DFT results

DFT-HSE06 gives MnPtSe4 in P2/m a calculated band gap energy Eg of the free-standing monolayer of 0.85 eV. DFT-HSE06 predicts that the chromium iodide CrI3 in No. 12 has a calculated band gap energy Eg of the free-standing monolayer of 2.00 eV.